Calculated properties

At the r2SCAN meta-GGA level, oxygen vacancy in amorphous In–Ga–Zn–O (In:Ga:Zn = 1:2:1) (171-atom sample no. 3, Fermi level at the conduction band minimum, against ½O2) (remark: a learned potential made the glass; not checked against measurements) shows an E_form (q = 0, most stable site) of 2.75 eV.